ordered GaTe0.5S0.5 (C2/m, #12); LDA (VWN) (remark: doubtful); conduction-band effective mass: 0.16 m_e